Simulation summary

formula	case	method	remark	a_iso(⁹¹Zr) [MHz]
baddeleyite (ZrO2)	chlorine substituting for oxygen neighboring an oxygen vacancy, charge 0, spin 1/2, on the O site with 3 Zr at a mean 2.09 Å and the O site with 3 Zr at a mean 2.09 Å, about C1 symmetry, nucleus: Zr with 6 O at 2.03 to 2.32 Å, 4.01 Å from the atom with the most spin	PBEsol on HSE06 geometries	hardly checked against measurements for such a metal; much of the isotropic part may be the PAW potential's error; the isotropic part is numerically unsure by about 3 MHz; the orbital term is left out, and may be large; the isotropic part lacks core polarization	8.27